Pd3CoSi4 (space group Pm, No. 6), in the CoNi3Si4 lattice
functional: PBE
mean distance to the nearest neighbour: 2.273 Å
mean distance from the Pd site to its 10 nearest neighbours: 2.515 Å

AlInSe3 (space group R-3, No. 148), in the InAlS3 lattice
functional: PBEsol
mean distance to the nearest neighbour: 2.430 Å
mean distance from the Se site to its 4 nearest neighbours: 2.533 Å

Ni2PdPtFe2 (space group P2/m, No. 10), [001], [010] shear strain component = +2.25%
functional: PBE
mean distance to the nearest neighbour: 2.511 Å
shortest distance from Pt to its first shell of neighbours: 2.648 Å
longest distance from Pt to its first shell of neighbours: 2.698 Å

cubic TiPbO3, in the BaTiO3 lattice
functional: PBEsol
mean distance to the nearest neighbour: 2.157 Å
mean distance from the Pb site to its 12 nearest neighbours: 2.817 Å

PdRh (space group R-3m, No. 166), +2.25% biaxial (0001) strain at constant perpendicular cell length
functional: PBEsol
mean distance to the nearest neighbour: 2.688 Å
shortest distance from Pd to its first shell of neighbours: 2.741 Å
longest distance from Pd to its first shell of neighbours: 2.791 Å

TiHfPbSrO6 (space group Pmmm, No. 47), +3% biaxial (001) strain at constant perpendicular cell length
functional: PBEsol
mean distance to the nearest neighbour: 2.176 Å
shortest distance from Ti to its first shell of neighbours: 1.974 Å
longest distance from Ti to its first shell of neighbours: 2.076 Å

NbZr6N7 (space group R-3m, No. 166), -1.5% biaxial (0001) strain at constant perpendicular cell length
functional: PBEsol
mean distance to the nearest neighbour: 2.235 Å
shortest distance from Nb to its first shell of neighbours: 2.200 Å
longest distance from Nb to its first shell of neighbours: 2.200 Å

ordered Ge0.25Si0.75O2 (space group C2, No. 5), -2.4% strain along the [100] axis, no transverse cell relaxation
functional: PBEsol
mean distance to the nearest neighbour: 1.645 Å
shortest distance from O to its first shell of neighbours: 1.630 Å
longest distance from O to its first shell of neighbours: 1.761 Å

Ni2PtFe (space group Pmmm, No. 47), +1.6% biaxial (001) strain at constant perpendicular cell length
functional: PBEsol
mean distance to the nearest neighbour: 2.519 Å
shortest distance from Ni to its first shell of neighbours: 2.463 Å
longest distance from Ni to its first shell of neighbours: 2.755 Å

MoNb5C3O3 (space group P3m1, No. 156), in the Nb5MoC3N3 lattice
functional: r2SCAN
mean distance to the nearest neighbour: 2.168 Å
mean distance from the O site to its 6 nearest neighbours: 2.265 Å

ordered NaMnAs0.5Sb0.5 (space group P4mm, No. 99), -2.25% biaxial (001) strain at constant perpendicular cell length
functional: PBEsol
mean distance to the nearest neighbour: 2.696 Å
shortest distance from As to its first shell of neighbours: 2.480 Å
longest distance from As to its first shell of neighbours: 2.480 Å

GaI3, atomically thin sheet, in the InI3 lattice
functional: PBE
mean distance to the nearest neighbour: 2.862 Å
height between the outermost atoms: 3.239 Å
mean distance from the Ga site to its 6 nearest neighbours: 2.862 Å

AlGa2ScO6 (space group R3, No. 146), [11-20], [1-100] shear strain component = +3.6%
functional: PBE
mean distance to the nearest neighbour: 1.936 Å
shortest distance from Sc to its first shell of neighbours: 2.035 Å
longest distance from Sc to its first shell of neighbours: 2.219 Å

WTaN2 (space group P-6, No. 174), in the TaTiN2 lattice
functional: PBEsol
mean distance to the nearest neighbour: 2.050 Å
mean distance from the W site to its 6 nearest neighbours: 2.112 Å

ordered Ba0.25Ca0.75 (space group Fm-3m, No. 225), in the BaSr3 lattice
functional: PBEsol
mean distance to the nearest neighbour: 4.105 Å
mean distance from the Ca site to its 8 nearest neighbours: 4.105 Å

KRb2AsF6 (space group Fm-3m, No. 225), [001], [110] shear strain component = +2.25%
functional: r2SCAN
mean distance to the nearest neighbour: 2.314 Å
shortest distance from F to its first shell of neighbours: 2.047 Å
longest distance from F to its first shell of neighbours: 2.047 Å

SnSeTe, atomically thin sheet
functional: PBEsol
mean distance to the nearest neighbour: 2.694 Å
height between the outermost atoms: 5.503 Å
lattice constant a: 3.902 Å
lattice constant b: 6.041 Å
mean distance from the Sn site to its 6 nearest neighbours: 2.882 Å

Al2Co3GeO8 (space group Imm2, No. 44), -2.25% strain along the [100] axis, no transverse cell relaxation
functional: PBEsol
mean distance to the nearest neighbour: 1.857 Å
shortest distance from Ge to its first shell of neighbours: 1.815 Å
longest distance from Ge to its first shell of neighbours: 1.835 Å

CuO (space group P4_2/mmc, No. 131), -2.25% biaxial (001) strain at constant perpendicular cell length
functional: PBE
mean distance to the nearest neighbour: 1.941 Å
shortest distance from Cu to its first shell of neighbours: 1.941 Å
longest distance from Cu to its first shell of neighbours: 1.941 Å

cubic MoBaO3, +3% biaxial (110) strain at constant perpendicular cell length
functional: PBEsol
mean distance to the nearest neighbour: 2.202 Å
shortest distance from Mo to its first shell of neighbours: 2.036 Å
longest distance from Mo to its first shell of neighbours: 2.066 Å

CdHgS2 (space group P-4m2), on the lattice of CdHgSe2
functional: PBEsol
mean distance to the nearest neighbour: 2.644 Å
mean distance from the S site to its 4 nearest neighbours: 2.649 Å

GdSeS (space group P4/nmm, No. 129), [100], [001] shear strain component = +3.38%
functional: PBE
mean distance to the nearest neighbour: 2.826 Å
shortest distance from S to its first shell of neighbours: 2.825 Å
longest distance from S to its first shell of neighbours: 2.919 Å

CoNi2 (space group P-3m1), +6.75% shear strain between [1-100] and [0001]
functional: r2SCAN
mean distance to the nearest neighbour: 2.427 Å
shortest distance from Ni to its first shell of neighbours: 2.427 Å
longest distance from Ni to its first shell of neighbours: 2.554 Å

MgZnO2 (space group I41/amd), +1% uniaxial strain along [100], other dimensions held
functional: PBEsol
mean distance to the nearest neighbour: 2.103 Å
shortest distance from Zn to its first shell of neighbours: 2.118 Å
longest distance from Zn to its first shell of neighbours: 2.161 Å

Sn3SeTe2 (space group C2/m, No. 12), in the Ge3SeTe2 lattice
functional: r2SCAN
mean distance to the nearest neighbour: 2.878 Å
mean distance from the Sn site to its 6 nearest neighbours: 2.930 Å

CoNiSnSi (space group P4mm), -1.5% biaxial strain in the (001) plane, other dimensions held
functional: LDA
mean distance to the nearest neighbour: 2.313 Å
shortest distance from Sn to its first shell of neighbours: 2.489 Å
longest distance from Sn to its first shell of neighbours: 3.158 Å

Ta5MoC6 (space group C2/m), +5.4% shear strain between [010] and [001]
functional: PBEsol
mean distance to the nearest neighbour: 2.175 Å
shortest distance from Mo to its first shell of neighbours: 2.171 Å
longest distance from Mo to its first shell of neighbours: 2.249 Å

Lu4AsPSe3 (space group P-6m2, No. 187), in the Y4AsPSe3 lattice
functional: r2SCAN
mean distance to the nearest neighbour: 2.812 Å
mean distance from the Lu site to its 6 nearest neighbours: 2.944 Å

Ni7Pt2Fe3 (space group Pmmm, No. 47), in the Fe3Co2Ni7 lattice
functional: PBE
mean distance to the nearest neighbour: 2.461 Å
mean distance from the Pt site to its 12 nearest neighbours: 2.527 Å

AlRhLi2 (space group F-43m, No. 216), +3.6% strain along the [110] axis, no transverse cell relaxation
functional: r2SCAN
mean distance to the nearest neighbour: 2.568 Å
longest distance from Li to its first shell of neighbours: 2.656 Å

Ge4SSeTe2, sheet, +0.8% biaxial strain in its plane
functional: rev-vdW-DF2
mean distance to the nearest neighbour: 2.610 Å
height between the outermost atoms: 8.582 Å
shortest distance from Te to its first shell of neighbours: 2.764 Å
longest distance from Te to its first shell of neighbours: 2.824 Å

AlNi4Si (space group P-6m2, No. 187), in the Ni4InSi lattice
functional: PBE
mean distance to the nearest neighbour: 2.430 Å
mean distance from the Al site to its 11 nearest neighbours: 2.592 Å